{"formula": "Mg6PtCu2", "sg": "Immm, no. 71", "xc": "r²SCAN", "hyperbolic window width [eV]": 0.00, "avg. Im ε_inter for λ from 800 to 2500 nm": 62}
{"formula": "Lu3BiSn4O14", "sg": "R-3m, no. 166", "xc": "HSE", "calculated energy gap [eV]": 4.4}
{"formula": "ScPtCu4", "sg": "F-43m", "xc": "r²SCAN", "11 component of the elastic stiffness tensor in Voigt notation [GPa]": 246, "12 component of the elastic stiffness tensor in Voigt notation [GPa]": 120, "44 component of the elastic stiffness tensor in Voigt notation [GPa]": 55.6}
{"formula": "Pb4(BO3)2(SO4)", "sg": "P2_1/c, no. 14", "xc": "r²SCAN shifted to the HSE06 gap", "RI (long-wavelength limit)": 1.98, "high-frequency dielectric constant ε∞": 3.92, "refractive index at a wavelength of 589 nm": 2.03, "birefringence in the long-wavelength limit": 0.059, "optical birefringence at 589 nm": 0.071, "Abbe value": 28}
{"formula": "MgAu2F8", "sg": "C2/m, no. 12", "xc": "r²SCAN with spin–orbit coupling", "band gap Eg including spin-orbit coupling (r2SCAN) [eV]": 2.02}
{"formula": "ZrZnSi", "sg": "Pnma, no. 62", "xc": "r²SCAN", "partial DOS of Zr 4d states at EF per eV and Zr atom": 0.34, "partial DOS of Zn 3d states at EF per eV and Zn atom": 0.007, "partial DOS of Si 3p states at EF per eV and Si atom": 0.046}
{"formula": "La10Si8N3", "sg": "P-62m, no. 189", "xc": "r²SCAN", "g(EF) [per eV per atom]": 0.28}
{"formula": "PbBiFeTiO6", "sg": "Imm2, no. 44", "xc": "r²SCAN+U", "average Bader volume of Pb [Å^3]": 20.0, "average Bader volume of Bi [Å^3]": 19.0, "average Bader volume of Fe [Å^3]": 8.5, "average Bader volume of Ti [Å^3]": 7.2, "average Bader volume of O [Å^3]": 13.1}
{"formula": "BaBiS2F", "sg": "P4/nmm, no. 129", "xc": "r²SCAN+rVV10", "distance to the convex hull [meV/atom]": 26, "cohesive energy [eV atom⁻¹]": 4.36, "density [g/cm^3]": 5.83, "formation enthalpy with spin-orbit coupling [eV atom⁻¹]": -1.944}
{"formula": "CaIrBO5", "sg": "P-1, no. 2", "xc": "r²SCAN", "average Bader volume of Ca [Å^3]": 11.1, "average Bader volume of Ir [Å^3]": 11.3, "average Bader volume of B [Å^3]": 1.3, "average Bader volume of O [Å^3]": 11.9}
{"formula": "Ba2HgTe2F2", "sg": "P-4m2, no. 115", "xc": "r²SCAN+rVV10", "occupation n_5p per Ba atom": 6.0, "barium 5p band centre (filled states only, valence band top at zero) [eV]": -12.64, "occupation n_5d per Hg atom": 10, "mercury 5d band centre (filled states only, valence band top at zero) [eV]": -6.73, "occupation n_5s per Te atom": 1.9, "tellurium 5s band centre (filled states only, valence band top at zero) [eV]": -10.38}
{"formula": "TlSb4F13", "sg": "I-4, no. 82", "xc": "r²SCAN", "11 component of the elastic stiffness tensor in Voigt notation [GPa]": 32.0, "12 component of the elastic stiffness tensor in Voigt notation [GPa]": 12.3, "13 component of the elastic stiffness tensor in Voigt notation [GPa]": 16.5, "33 component of the elastic stiffness tensor in Voigt notation [GPa]": 49.6, "44 component of the elastic stiffness tensor in Voigt notation [GPa]": 10.4, "66 component of the elastic stiffness tensor in Voigt notation [GPa]": 7.8}